First-principles data

Crystal	Symmetry	System	Theory	Result
beta-Ga2O3	C2/m	Hf on Ga's site, octahedral Ga site, charge +1	r2SCAN	Hf-O bond length (2 nearest O atoms) 2.01 Å; Hf–O stretching force constant for the 2 nearest O neighbors 11.6 eV/Å²; Hf–O distance (3rd nearest O atom) 2.02 Å; Hf–O stretching force constant for the 3rd nearest O atom 10.3 eV/Å²; Hf–O distance (4th nearest O atom) 2.10 Å; k_stretch(Hf–O) for the 4th nearest O 6.1 eV/Å²
rutile germanium dioxide	#136	point defect Hf_Ge, neutral	HSE06	Hf-O bond length (4 nearest O atoms) 2.02 Å; Hf–O stretching force constant for the 4 nearest O neighbors 10.8 eV/Å²; d(Hf–O) for the 5th–6th nearest O atoms 2.02 Å; radial spring constant between hafnium and the 5th to 6th closest oxygen atoms 9.5 eV/Å²
wurtzite beryllium oxide	-	point defect Hf_Be, charge +2	PBEsol	Hf-O bond length (3 nearest O atoms) 1.90 Å; Hf–O distance (4th nearest O atom) 1.94 Å
α-Al2O3	R-3c	Hf on Al's site, neutral, 1 unpaired electron	HSE06	distance between Hf and its nearest O neighbour 1.99 Å; distance between Hf and its 2nd closest neighboring O atom 2.02 Å; Hf–O distance (3rd nearest O atom) 2.03 Å; d(Hf–O) for the 4th–5th nearest O atoms 2.16 Å; Hf–O distance (6th nearest O atom) 2.17 Å